DFT results

Q: What does Boltzmann equation in r2SCAN give for PbBe15O16 in P3 (temperature: 300)?
A: The mean lattice thermal conductivity in r2SCAN at 300 K is 12.07 W/(m K), the lattice thermal conductivity in its worst direction at 300 K by the Boltzmann equation in r2SCAN is 5.17 W/(m K), the ratio of the best direction's lattice thermal conductivity to the worst's at 300 K by the Boltzmann equation in r2SCAN is 3.01, the mean width of the phonons, as a share of their frequency, in r2SCAN at 300 K is 0.9 % and the share of the lattice thermal conductivity that is tunnelling between modes at 300 K by the Boltzmann equation in r2SCAN is 7.22 %.